Calculations on ordered Zr0.5Ti0.5Ni4As2 (Cmmm, No. 65) with LAK (remark: doubtful: it includes the strain energy of another functional's geometry) yield an energy of mixing from ZrNi4As2 and TiNi4As2 in the P42/mnm structure of -1.839 meV/atom.